Calculations on an Ir_C center in 4H-carborundum (4H, C(k) site, q = +1, defect concentration 1×10²⁰ cm⁻³, free-carrier scattering neglected, directionally averaged) with r2SCAN + T-matrix and Boltzmann transport (remark: this method missed its lab check on dopants that give free carriers; the defect's scattering is probably a little low) yield a κ_ph at 300 K for a 20 nm phonon-boundary scattering length of 24.7 W/mK, a κ_ph at 300 K for a 100 nm phonon-boundary scattering length of 53.4 W/mK and a κ_ph at 300 K for a 1000 nm phonon-boundary scattering length of 87.1 W/mK.
With HSE06 (partly with r2SCAN force constants) + T-matrix and Boltzmann transport, we obtain for a Nb_Ga center in ZnInGaO4 (IGZO) (R3m) (ordered approximant, 1e20 defects/cc, each with charge +2, excl. free-carrier scattering, directional avg.) (remark: the same calculation in r2SCAN missed its lab check on dopants that give free carriers; the defect's scattering is probably a little low; the real, disordered material conducts heat much less well) a phonon thermal conductivity at 300 K with defect-induced force-constant changes but no mass difference of 23.0 W/mK.
With PBEsol (partly with r2SCAN force constants) + T-matrix and Boltzmann transport, we obtain for a K_Ga center in cubic gallium monoarsenide (defect charge -2, K in a relaxed off-site position, scattering by free carriers excluded, 1e20 defects per cm³) (remark: the same calculation in r2SCAN missed its lab check on dopants that give free carriers; the defect's scattering is probably a little low; from a small supercell, whose images affect the defect strongly; rough, as an atom is too loosely held to be harmonic) a κ_ph at 300 K for a 20 nm phonon-boundary scattering length of 4.06 W/mK, a κ_ph at 300 K for a 100 nm phonon-boundary scattering length of 6.44 W/mK and a κ_ph at 300 K for a 1000 nm phonon-boundary scattering length of 8.80 W/mK.
Calculations on a Ge_Al center in corundum (aluminum(III) oxide) (defects of charge +1, no scattering by free electrons or holes, mean over crystal directions) with r2SCAN + T-matrix and Boltzmann transport (remark: this method missed its lab check on dopants that give free carriers; the defect's scattering is probably a little low) yield a phonon thermal conductivity at 300 K and a defect density of 1 × 10¹⁷ cm⁻³ of 39.5 W/mK, a phonon thermal conductivity at 300 K and a defect density of 1 × 10¹⁸ cm⁻³ of 39.5 W/mK, a lattice thermal conductivity κ_l (300 K, 1e19 defects/cm³) of 38.8 W/mK, a phononic thermal conductivity at 300 K with 1 × 10²⁰ defects per cubic centimeter of 34.3 W/mK and a lattice thermal conductivity at 300 K for a defect concentration of 1 × 10²¹ cm⁻³ of 21.6 W/mK.
With r2SCAN + T-matrix and Boltzmann transport, we obtain for an Ag_Al center in wurtzite aluminium nitride (P63mc) (N_defect = 1e20 cm^-3, charge state -2, free-carrier scattering omitted) (remark: this method missed its lab check on dopants that give free carriers; the defect's scattering is probably a little low) a 300 K lattice thermal conductivity k_⊥c of 118 W/mK and a κ_L ∥ c at 300 K of 117 W/mK.
Calculations on a P_O center in wurtzite zinc monoxide (N_defect = 1e20 cm^-3, charge state -1, free-carrier scattering omitted) with HSE06 (partly with r2SCAN force constants) + T-matrix and Boltzmann transport (remark: the same calculation in r2SCAN missed its lab check on dopants that give free carriers; the defect's scattering is probably a little low; the change in the bonds probably reaches beyond the atoms calculated) yield a 300 K lattice thermal conductivity k_⊥c of 37.0 W/mK and a κ_L ∥ c at 300 K of 38.6 W/mK.
With HSE06 (partly with r2SCAN force constants) + T-matrix and Boltzmann transport, we obtain for a Cl_C center in C (carbon) (Fd-3m) (N_defect = 1e20 cm^-3, charge state +1, free-carrier scattering omitted) (remark: the same calculation in r2SCAN missed its lab check on dopants that give free carriers; from a small supercell, whose images affect the defect strongly) a lattice thermal conductivity at 300 K with defect scattering from the mass difference only of 991 W/mK and a phonon thermal conductivity at 300 K with defect-induced force-constant changes but no mass difference of 605 W/mK.
With HSE06 (partly with r2SCAN force constants) + T-matrix and Boltzmann transport, we obtain for a Mo_Ga center in corundum-type gallium sesquioxide (N_defect = 1e20 cm^-3, charge state +3, free-carrier scattering omitted) (remark: the same calculation in r2SCAN missed its lab check on dopants that give free carriers; the defect's scattering is probably a little low; the change in the bonds probably reaches beyond the atoms calculated) a 300 K lattice thermal conductivity k_⊥c of 11.8 W/mK and a κ_L ∥ c at 300 K of 13.2 W/mK.
With PBEsol (partly with r2SCAN force constants) + T-matrix and Boltzmann transport, we obtain for Ge on Ga's site in wurtzite GaN (P63mc) (charge +1, no free-carrier scattering, 1e20 defects/cm³, averaged over directions) (remark: the same calculation in r2SCAN missed its lab check on dopants that give free carriers; the defect's scattering is probably a little low) a κ_ph at 300 K for a 20 nm phonon-boundary scattering length of 19.5 W/mK, a κ_ph at 300 K for a 100 nm phonon-boundary scattering length of 53.6 W/mK and a κ_ph at 300 K for a 1000 nm phonon-boundary scattering length of 121 W/mK.
With PBEsol (partly with r2SCAN force constants) + T-matrix and Boltzmann transport, we obtain for a Zn_Si center in zinc-blende Ge0.5Si0.5 (ordered model, q = -2, without phonon-carrier scattering) (remark: the same calculation in r2SCAN missed its lab check on dopants that give free carriers; the real, disordered material conducts heat much less well) a phonon thermal conductivity at 300 K and a defect density of 1 × 10¹⁷ cm⁻³ of 108 W/mK, a phonon thermal conductivity at 300 K and a defect density of 1 × 10¹⁸ cm⁻³ of 106 W/mK, a lattice thermal conductivity κ_l (300 K, 1e19 defects/cm³) of 88.7 W/mK, a phononic thermal conductivity at 300 K with 1 × 10²⁰ defects per cubic centimeter of 52.3 W/mK and a lattice thermal conductivity at 300 K for a defect concentration of 1 × 10²¹ cm⁻³ of 22.7 W/mK.
With HSE06 (partly with r2SCAN force constants) + T-matrix and Boltzmann transport, we obtain for a F_As center in cubic boron monoarsenide (charge state 0, optimized geometry with off-center F, 1E20 defects/cc) (remark: the same calculation in r2SCAN missed its lab check; from a small supercell, whose images affect the defect strongly) a lattice thermal conductivity at 300 K with defect scattering from the mass difference only of 253 W/mK and a phonon thermal conductivity at 300 K with defect-induced force-constant changes but no mass difference of 94.8 W/mK.
With HSE06 (partly with r2SCAN force constants) + T-matrix and Boltzmann transport, we obtain for a vacancy on Zr's site in monoclinic ZrO2 (P21/c) (charge -4, no free-carrier scattering, 1e20 defects/cm³, axes a < b < c) (remark: the same calculation in r2SCAN missed its lab check on dopants that give free carriers; the defect's scattering is probably a little low; the change in the bonds probably reaches beyond the atoms calculated; the host's anharmonic force constants fit less well than usual; a lower structure may have been missed; this charge state may not be the stable one) a lattice thermal conductivity along the a axis at 300 K of 6.88 W/mK, a phonon thermal conductivity in the b direction at 300 K of 8.26 W/mK and a lattice thermal conductivity perpendicular to the ab plane at 300 K of 6.19 W/mK.
With r2SCAN + T-matrix and Boltzmann transport, we obtain for C on O's site in MgO (Fm-3m) (charge -2, no free-carrier scattering) (remark: this method missed its lab check on dopants that give free carriers; the defect's scattering is probably a little low) a phonon thermal conductivity at 300 K and a defect density of 1 × 10¹⁷ cm⁻³ of 53.8 W/mK, a phonon thermal conductivity at 300 K and a defect density of 1 × 10¹⁸ cm⁻³ of 53.7 W/mK, a lattice thermal conductivity κ_l (300 K, 1e19 defects/cm³) of 52.7 W/mK, a phononic thermal conductivity at 300 K with 1 × 10²⁰ defects per cubic centimeter of 46.0 W/mK and a lattice thermal conductivity at 300 K for a defect concentration of 1 × 10²¹ cm⁻³ of 29.7 W/mK.
With PBEsol (partly with r2SCAN force constants) + T-matrix and Boltzmann transport, we obtain for an Y_Si center in β-trisilicon tetranitride (P63/m) (charge state -1, free-carrier scattering neglected, defect concentration 1 × 10²⁰ cm⁻³, directionally averaged) (remark: the same calculation in r2SCAN missed its lab check on dopants that give free carriers; the defect's scattering is probably a little low; this method makes the pure crystal's conductivity far too high) a κ_ph at 300 K for a 20 nm phonon-boundary scattering length of 14.7 W/mK, a κ_ph at 300 K for a 100 nm phonon-boundary scattering length of 23.8 W/mK and a κ_ph at 300 K for a 1000 nm phonon-boundary scattering length of 32.8 W/mK.
With r2SCAN + T-matrix and Boltzmann transport, we obtain for a Cr_B center in cubic boron monophosphide (neutral defect with 3 unpaired electrons, concentration 1 × 10²⁰ cm⁻³) (remark: this method missed its lab check; leaves out scattering by the defect's spin or reorientation; rough, as its electronic state depends on the k-points) a lattice thermal conductivity at 300 K with defect scattering from the mass difference only of 215 W/mK and a phonon thermal conductivity at 300 K with defect-induced force-constant changes but no mass difference of 99.1 W/mK.
With HSE06 (partly with r2SCAN force constants) + T-matrix and Boltzmann transport, we obtain for a Mo_Al center in zinc-blende aluminum monophosphide (1 × 10^20 defects per cm^3, each with charge +1 and 2 unpaired electrons, no phonon scattering by free carriers) (remark: the same calculation in r2SCAN missed its lab check on dopants that give free carriers; the defect's scattering is probably a little low; leaves out scattering by the defect's spin or reorientation) a phonon thermal conductivity at 300 K with defect-induced force-constant changes but no mass difference of 80.3 W/mK.